DFT results

Q: What does PET-MAD give for HfSc2Se4 (No. 65) (temperature: 1200)?
A: The thermal expansion anisotropy (α_max − α_min along the cell axes) from 300 K to 1200 K in MD with a universal potential is 1.4 ×10⁻⁶ K⁻¹.